Calculated properties

rhombohedral Co3RuSi4 in R3, +2% biaxial strain in the (0001) plane; MACE-MPA-0 (machine-learned potential); total energy per atom referenced to zero strain: 10.97 meV atom⁻¹; mean in-plane stress σ∥ (positive = tensile): 7.432 GPa
ScBa2NbO6 in P4/mmm, +4.5% biaxial strain in the (001) plane, other dimensions held; PET-MAD-S 1.6 (machine-learned potential); total energy per atom referenced to zero strain: 58.05 meV atom⁻¹; mean in-plane stress σ∥ (positive = tensile): 13.32 GPa
ZrHf2S4Se2, 2D form, +0.8% uniaxial strain along a shortest lattice vector; PBEsol; total energy per atom referenced to zero strain: 0.549 meV atom⁻¹; uniaxial stress as force per unit width (positive for tension): 0.599 N/m
Ti3Pb in P63/mmc, +3.6% biaxial strain in the (0001) plane; EAM (force field); total energy per atom referenced to zero strain: 12.59 meV atom⁻¹; mean in-plane stress σ∥ (positive = tensile): 2.261 GPa